CH2CHCC adsorbed on the Mo (321) facet; rev-vdW-DF2; d(C_ads–Mo_surf), shortest 2.04 Å; d(H_ads–Mo_surf), shortest 2.16 Å; longest C-C bond length in the adsorbate 1.46 Å; r_max(C–H), adsorbate-internal bonds 1.13 Å